Computed values

With GGA-PBEsol, we obtain for atomic site-swapping disorder in Si2 Ta1 in P6_222 (chemical long-range order 0.76 on a scale from 0 for random to 1 for ordered) a typical nearest-neighbor distance d(Ta–Ta) of 2.96 angstrom, a typical nearest-neighbor distance from Ta to Si of 2.59 angstrom and a typical nearest-neighbor distance d(Si–Si) of 2.53 angstrom.